First-principles data

amorphous SiO2 with 4.1 OH per nm², O atom (bonded to C and Ti; one of 3 alike) of intact adsorbed Ti(OMe)4, coverage 0.69 per nm²; r2SCAN on r2SCAN+rVV10 geometries (remark: one small patch, and a learned potential made the glass; the surface is metastable, as it has a lower form); Bader atomic charge q(O) in the electronic ground state -1.12 e; final-state partial charge on O from Bader analysis, including the charge of the core hole -0.67 e; number of electrons gained by the adsorbate on core-hole formation from Bader analysis, which overestimates the charge transfer 0.12; initial-state O 1s CLS range over like atoms (max − min) 0.31 eV